According to PBE0-D3(BJ) on r2SCAN+rVV10 geometries, the reaction Si-CH3 + NH3 → Si-NH2 + CH4 of one molecule with one Si-CH3 bond in low-k organosilicate glass (SiCOH) with a 1:1 CH3:Si ratio (Si₂₂C₂₂O₃₃H₆₆ supercell) (at one 1.84 Å bond picked for a low product, with the attacked Si bonded to 3 O and 1 C, and the leaving C to 3 H and 1 Si at angles of 110°, 112° and 112° to the bond) (remark: barely checked against measurements; the glass is a bond-switching model; probably about 0.2 eV too low, to judge by coupled cluster on molecules) has a transition-state energy relative to the gas-phase molecule and pristine glass of 2.48 eV and a reaction barrier measured from the molecule's most stable state beside the bond of 2.76 eV.
At the harmonic transition-state theory on r2SCAN+rVV10//rev-vdW-DF2 level, the elementary reaction SiH₃Cl* → SiH₂Cl* + H* on the Si-terminated (111) surface of C54-phase TiSi₂ at a preadsorbed Cl coverage of 10.3 nm⁻² (1.36 nm² cell) (remark: the same calculation in rev-vdW-DF2 missed its lab check on clean surfaces' barriers; the surface itself rearranges; the layer rearranges into a lower form than its reference; an adsorbed state may be short-lived; the layer has a lower arrangement that the search missed; counts from the reactant's rearranged layer; the top may be too high, as its layer is in a higher form than the reactant's; may include a further rebuilding of the surface) shows a log10 of the backward rate constant in site⁻¹ s⁻¹ at 300 °C and unit coverages of -2.4.
According to PBEsol, the band of the bend of OH bonded to Si (the highest in wavenumber of 3 such; one mode per cell) at the reacting site before the step O-H* + SiH3(NiPr2) → O-SiH3* + HNiPr2 on a-SiO₂ terminated by OH at an areal density of 4.1 nm⁻² (1.5 nm² cell) (remark: not checked against measurements; one small patch, and a learned potential made the glass) has an IR intensity per cell from the dynamic dipole normal to the surface of 29 km/mol.
According to B2GP-PLYP-D3(BJ)//ωB97X-D3(BJ), the electron-induced loss of a singly charged hydrogen cation from gas-phase AlH₂(AsH₃) leaving neutral AlH(AsH₃) and 2 free electrons (remark: not checked against measurements) has a thermochemical onset at 0 K of 15.87 eV.
At the harmonic transition-state theory on r2SCAN+rVV10//rev-vdW-DF2 level, Al(CH₃)₂Cl* dissociation into Al(CH₃)Cl* and CH₃* on Cu(111) (remark: the same calculation in rev-vdW-DF2 missed its lab check on barriers) shows a log10 k_fwd (s⁻¹) at 200 °C of 8.2, a log10 k_fwd (s⁻¹) at 300 °C of 9.0, a log10 k_fwd (s⁻¹) at 400 °C of 9.6, a log10 of the backward rate constant in site⁻¹ s⁻¹ at 300 °C and unit coverages of 10.3 and a log10 of the reaction probability per incident gas molecule at 300 °C of 0.0.
At the rev-vdW-DF2 level, adsorbed SiH₃F on Mo(321) (remark: some starts fell apart, so it may be short-lived) shows an adsorption-induced change in zero-point energy of -0.04 eV, an adsorbate net charge from Bader charge analysis of -0.71 e, a Δφ on adsorption at 1.11 nm² per adsorbate of 0.38 eV and a highest unscaled harmonic adsorbate frequency ω_max of 1582 cm^-1.
At the ωB97M-V/C-PCM//B3LYP-D4 level, the reaction H₃PO₄ + Si(OH)₃(OGe(OH)₃) → P(O)(OH)₂(OGe(OH)₃) + Si(OH)₄ in water (undissociated molecules at 1 mol/L in pure water, no explicit solvent) (remark: checked against only a few measurements) shows a Gibbs free energy of reaction at 25 °C of 7.5 kJ mol⁻¹.
At the r2SCAN+rVV10 level, the removal of one surface atom as SiF(g) on Si0.5Ge0.5(100), with OH on each dimer's Si and H on its Ge, on alternate sides of the row, after replacing 2.4 OH per nm² by F (1.23 nm² cell) (remark: not checked against measurements; an upper bound; one random arrangement of the alloy) shows a minimum removal energy over the sites sampled, any ligands coming from the surface of 5.72 eV.